First-principles data

β-Si$_{3}$N$_{4}$ (0001) with 6.0 NH$_{2}$ and 6.0 NH per square nanometre, in which 6.0 NH$_{2}$ per square nanometre have been exchanged for Cl, one impact of a neutral 25 eV Ar atom, perpendicular impact on a slab at 0 K, lateral offsets of 0.08 Å from H lying 0.7 Å above the uppermost host atom and 0.49 Å from N lying 0.1 Å below it, depth positive below that atom; r2SCAN molecular dynamics (remark: one trajectory, not a mean); distance between the projectile and the closest atom at time 1.2 fs 3.68 Å; distance between the projectile and the closest atom at time 7.1 fs 3.20 Å; distance between the projectile and the closest atom at time 13 fs 2.59 Å; distance between the projectile and the closest atom at time 19 fs 1.96 Å; distance between the projectile and the closest atom at time 25.1 fs 1.47 Å; distance between the projectile and the closest atom at time 32.7 fs 1.76 Å
bare Al(111), one impact of a neutral 25 eV Ar atom, incident along the normal, aimed at a point 0.1 Å from the highest Al atom, on a line that passes 0.10 Å from Al at the top and 1.54 Å from Al 2.5 Å below the top, slab at 0 K, depths below the host's highest atom, negative above it; r2SCAN molecular dynamics (remark: one trajectory, not a mean); distance between the projectile and the closest atom at time 1.2 fs 3.87 Å; distance between the projectile and the closest atom at time 7.1 fs 3.22 Å; distance between the projectile and the closest atom at time 13 fs 2.58 Å; distance between the projectile and the closest atom at time 19.1 fs 1.95 Å; distance between the projectile and the closest atom at time 26 fs 1.51 Å; distance between the projectile and the closest atom at time 27.5 fs 1.53 Å
F-covered W(110) (14.2 F nm⁻², added to the bare surface), one impact of a neutral 25 eV Ar atom, incident along the normal, aimed at a point 0.1 Å from the middle of the widest gap between the top atoms, on a line that passes 1.92 Å from F 1.6 Å above the top and 1.74 Å from F 1.2 Å above the top, slab at 0 K, depths below the host's highest atom, negative above it; r2SCAN molecular dynamics (remark: one trajectory, not a mean); distance between the projectile and the closest atom at time 40.9 fs 2.00 Å; distance between the projectile and the closest atom at time 51.5 fs 2.12 Å; distance between the projectile and the closest atom at time 61.9 fs 2.32 Å; distance between the projectile and the closest atom at time 71.9 fs 2.70 Å; distance between the projectile and the closest atom at time 81.7 fs 3.06 Å; distance between the projectile and the closest atom at time 91.6 fs 3.41 Å
(101) α-cristobalite SiO$_{2}$ with an OCH$_{3}$ density of 4.9 nm⁻², one impact of a neutral 25 eV Ar atom, normal incidence, trajectory passing 2.00 Å from a H atom 1.9 Å above the top and 1.51 Å from a H atom 0.6 Å above the top, slab at 0 K, depth measured down from the host's highest atom, negative above it; r2SCAN molecular dynamics (remark: one trajectory, not a mean); distance between the projectile and the closest atom at time 292.7 fs 2.72 Å
fluorinated ($\bar{1}$11) surface of monoclinic HfO$_{2}$ with 18.3 fluorine atoms per square nanometer, one impact of a neutral 5 eV Cl atom, θ = 0°, impact point 0.1 Å from the uppermost Hf atom, impact parameter 0.54 Å to an F at +1.8 Å and 0.10 Å to an Hf at 0 Å relative to the top, T$_{s}$ = 0 K, depth positive below the highest host atom, negative above; r2SCAN molecular dynamics (remark: one trajectory, not a mean); distance between the projectile and the closest atom at time 1.3 fs 3.23 Å; distance between the projectile and the closest atom at time 13.3 fs 2.60 Å; distance between the projectile and the closest atom at time 25.4 fs 2.00 Å; distance between the projectile and the closest atom at time 35.6 fs 1.75 Å; distance between the projectile and the closest atom at time 42.8 fs 1.88 Å; distance between the projectile and the closest atom at time 72 fs 2.70 Å
Cl-terminated Si(100)-(2×1) (one Cl per dimer atom), one impact of a neutral 5 eV Cl atom, incident along the surface normal, on a trajectory passing 1.91 Å from the Si atom 1.2 Å below the top and 0.14 Å from the Si atom 2.5 Å below the top, substrate at 0 K, depth measured down from the topmost host atom, negative above it; r2SCAN molecular dynamics (remark: one trajectory, not a mean); distance between the projectile and the closest atom at time 1.3 fs 3.69 Å; distance between the projectile and the closest atom at time 13 fs 3.28 Å; distance between the projectile and the closest atom at time 24.9 fs 2.93 Å; distance between the projectile and the closest atom at time 37.2 fs 2.70 Å; distance between the projectile and the closest atom at time 50 fs 2.62 Å; distance between the projectile and the closest atom at time 62.9 fs 2.74 Å
bare (111) face of Cu, one impact of a neutral 50 eV Ar atom, incident angle 75° (0° = normal), undeflected path 1.76 Å from one Cu and 1.16 Å from a second, both in the top layer, sample at 0 K, depths referenced to the topmost host atom, negative outward; r2SCAN molecular dynamics (remark: one trajectory, not a mean); distance between the projectile and the closest atom at time 0.8 fs 4.02 Å; distance between the projectile and the closest atom at time 5 fs 3.75 Å; distance between the projectile and the closest atom at time 9.2 fs 3.58 Å; distance between the projectile and the closest atom at time 13.4 fs 3.52 Å; distance between the projectile and the closest atom at time 17.6 fs 3.41 Å; distance between the projectile and the closest atom at time 21.8 fs 3.24 Å
bare TiN(100) slab, one impact of a neutral 5 eV O atom, θ = 0°, aim point 0.1 Å from the topmost Ti, impact parameter 0.10 Å to an Ti at depth 0.2 Å and 0.10 Å to an N at depth 2.2 Å, T = 0 K, depth positive below the host's top atom, negative above; r2SCAN molecular dynamics (remark: one trajectory, not a mean); distance between the projectile and the closest atom at time 43.3 fs 3.16 Å